Simulation summary

SiF2CH3(ads) → CH3(ads) + SiF2(ads) on HfSi(210) (Si termination, cell axes b < c < a)
functional: r²SCAN+rVV10//rev-vdW-DF2
remark: the same calculation in rev-vdW-DF2 missed its lab check
forward activation barrier from the adsorbed reactant: 1.10 eV

surface reaction cyclo[CH2CH2CHCHCH](ads) → CpH(ads) + H(ads) on Ni2Al3(10-11) with Al termination
functional: RPBE//rev-vdW-DF2
forward activation barrier from the adsorbed reactant: 1.18 eV

RhO2(ads) → RhO(ads) + O(ads) on the Rh(100) surface
functional: r²SCAN+rVV10//rev-vdW-DF2
remark: the same calculation in rev-vdW-DF2 missed its lab check
forward activation barrier from the adsorbed reactant: 0.52 eV

surface reaction SiHBr3_ads → SiHBr2_ads + Br_ads on tetragonal MoSi2(110) terminated by both Mo and Si atoms
functional: optB88-vdW//rev-vdW-DF2
remark: the same calculation in rev-vdW-DF2 missed its lab check; it probably has a faster way to split; the saddle is mainly another motion than the bond's breaking; further bonds break past the saddle
forward activation barrier from the adsorbed reactant: 0.32 eV
ETS relative to the gas-phase reactant: -2.11 eV

CH3C(O)2CHC(C)O(ads) → CH3C(O)O(ads) + CHC(C)O(ads) on Ir(100)
functional: RPBE//rev-vdW-DF2
forward activation barrier from the adsorbed reactant: 0.70 eV

dissociation of adsorbed CH3CH2OH into adsorbed CH3CH2O and H on CH3-precovered Ru(0001) (5.9 CH3 per nm²), A = 1.02 nm²
functional: optB88-vdW//rev-vdW-DF2
remark: the same calculation in rev-vdW-DF2 missed its lab check on clean surfaces' barriers
forward activation barrier from the adsorbed reactant: 0.65 eV
reverse Ea relative to isolated adsorbed products: 1.40 eV